RPBE//rev-vdW-DF2 run on the reaction CH3CH(CH3)NCHCNC(CH2)CH3* → CH3CH(CH3)NCHC* + CH3C(CH2)N* on Si-terminated NiSi2(111) (remark: not checked against measurements) finished: reaction energy for separately adsorbed reactants and products = -0.10 eV
optB88-vdW//rev-vdW-DF2 run on the reaction Al(C2H5)2(dmap)* → Al(C2H5)(dmap)* + C2H5* on Al-terminated θ-CuAl2(001), dmap: 1-dimethylamino-2-propoxide (remark: this method puts whole depositions too far uphill) finished: reaction energy for separately adsorbed reactants and products = -0.15 eV
RPBE//rev-vdW-DF2 run on elementary step SiCl2F* + * → SiCl2* + F* on Mo5Si3(110) with Si termination (remark: not checked against measurements) finished: reaction energy for separately adsorbed reactants and products = -0.14 eV
r2SCAN+rVV10//rev-vdW-DF2 run on surface reaction Al(CH3)2F_ads → Al(CH3)F_ads + CH3_ads over Mo(111) (remark: this method puts whole depositions too far uphill) finished: reaction energy for separately adsorbed reactants and products = 0.13 eV
r2SCAN+rVV10 run on clean (0001) facet of Ru, reaction Hf(MeCp)2Me(OMe) → Hf(MeCp)2(OMe)* + Me* (Hf(MeCp)2Me(OMe) = methoxo(methyl)bis(methylcyclopentadienyl)hafnium) at a full inhibitor layer of trimethoxy(propyl)silane (bound by Si(nPr)(OMe)3 → SiC6H15O3* + ½ H2; 1.9 per nm²), 1.57 nm² cell (remark: not checked against measurements; a product has no bond to the surface, and might desorb) finished: ΔE_r for forming the adsorbed products from the non-interacting reactants = 0.24 eV
PBE0-D3(BJ) on r2SCAN+rVV10 geometries run on amorphous SiO2 of ordinary density, built by bond switching, reaction Si-O + HF → Si-F + H-O of one molecule with one Si-O bond, at one 1.61 Å bond picked as typical, with the attacked Si bonded to 4 O, and the leaving O to 2 Si at an angle of 141° to the bond (remark: the same calculation in r2SCAN+rVV10 missed its lab check on reaction energies; the glass is a bond-switching model) finished: reaction energy ΔE referenced to the isolated molecule and the bare glass, negative if favorable = 0.33 eV
optB88-vdW//rev-vdW-DF2 run on the reaction CHCCHCHC* → CCHCHC* + CH* on Ni(111) (remark: not checked against measurements) finished: reaction energy for separately adsorbed reactants and products = 0.43 eV
rev-vdW-DF2 run on c-[CCCH2CH2CCHCH2CH2]* + O* → c-[CCCH2CH2CHCCH2CH]* + OH* on Ir(211) (remark: not checked against measurements) finished: reaction energy for separately adsorbed reactants and products = 0.02 eV
r2SCAN+rVV10//rev-vdW-DF2 run on reaction W((CH3)3CN)2(N(CH3)2)2* + O* → W((CH3)3CN)2(CH3NCH2)(N(CH3)2)* + OH* on W(110) (remark: this method puts whole depositions too far uphill) finished: reaction energy for separately adsorbed reactants and products = 0.11 eV
rev-vdW-DF2 run on the reaction Ru(acac)2* → Ru(acac)* + acac* on Al-terminated RuAl(100), acac: acetylacetonate (remark: this method puts whole depositions too far uphill) finished: reaction energy for separately adsorbed reactants and products = 0.44 eV
rev-vdW-DF2 run on the reaction HCHO* → CH2* + O* on Si-terminated Mo3Si(110) (remark: not checked against measurements) finished: reaction energy for separately adsorbed reactants and products = -0.81 eV
rev-vdW-DF2 run on splitting of adsorbed cyclo[CH(SiH3)CHCHCHCH] into surface-bound Cp and SiH3 fragments on the RhSi(011) slab terminated by silicon (MnP-type phase, cell edges b < a < c) (remark: not checked against measurements; a pose with a barely broken bond is lower) finished: reaction energy for separately adsorbed reactants and products = -0.31 eV